Computed values

formula, case, method, remark, d(Hf–O) between the attacked and leaving atoms [angstrom], distance of the molecule's oxygen atom from the attacked hafnium atom [angstrom], O(molecule)–H(transferred) distance [angstrom], d(O_leaving–H_transferred) [angstrom]
a-HfSiO₄, "reaction Hf-O + H2O → Hf-OH + H-O of one molecule with one Hf-O bond, at one 2.01 Å bond picked for a low transition state, with the attacked Hf bonded to 6 O, and the leaving O to 1 Si and 1 Hf at an angle of 103° to the bond, with the molecule beside it, before it reacts", r2SCAN+rVV10, a learned potential made the glass; other bonds change too, 2.12, 2.53, 1.01, 1.65
a-HfAl₂O₅, "reaction Hf-O + H2O → Hf-OH + H-O of one molecule with one Hf-O bond, at one 2 Å bond picked as typical, with the attacked Hf bonded to 7 O, and the leaving O to 1 Al and 2 Hf at angles of 103° and 121° to the bond, in the product", r2SCAN+rVV10, a learned potential made the glass; other bonds change too; the attacked bond doesn't fully break, 2.25, 2.07, 3.39, 0.99
a-Hf₂Si₂O₅N₂, "reaction Hf-O + H2O → Hf-OH + H-O of one molecule with one Hf-O bond, at one 2.11 Å bond picked as typical, with the attacked Hf bonded to 4 O and 2 N, and the leaving O to 1 Si and 2 Hf at angles of 97° and 100° to the bond, at the transition state", r2SCAN+rVV10, a learned potential made the glass; other bonds change too; the attacked bond doesn't fully break; a higher saddle may lie on the way, 2.35, 2.28, 1.48, 1.04
a-HfO₂, "reaction Hf-O + H2O → Hf-OH + H-O of one molecule with one Hf-O bond, at one 1.92 Å bond picked for a low transition state and for a low product, with the attacked Hf bonded to 7 O, and the leaving O to 2 Hf at an angle of 113° to the bond, with the molecule beside it, before it reacts", r2SCAN+rVV10, a learned potential made the glass; other bonds change too, 1.94, 2.55, 0.97, 2.34